When a Zr substitutional on Al complexed with a Mg substitutional on Al in wurtzite aluminum nitride in P6_3mc (charge -1, spin 1/2, about Cs symmetry, nucleus: N with 3 Al at 1.84 to 1.88 Å and 1 Zr at 2.13 Å, 2.13 Å from the atom with the most spin, mean of 2 alike) is calculated with PBEsol on HSE06 geometries, the isotropic ¹⁴N hfcc is -1.52 MHz, the ¹⁴N dipolar HFCC A_dip (A∥ = A_iso + 2A_dip) is 1.57 MHz, the ¹⁴N NQCC is -0.66 MHz and the local spin population from Voronoi analysis is 0.048 electrons.